{"formula": "Sr2Si2S5O", "sg": "I4/mmm", "xc": "DFT-PBEsol", "remark": "doubtful: the cell and its end members may not have kept one structure", "energy of mixing from SrSiO3 and SrSiS3 in the Pm-3m structure [meV/atom]": 42.44}